Computed values

| compound | symmetry | theory | mean atomic volume [Å3/atom] |
|---|---|---|---|
| In6PAs3Sb2 | P3m1 | PBE | 25.1 |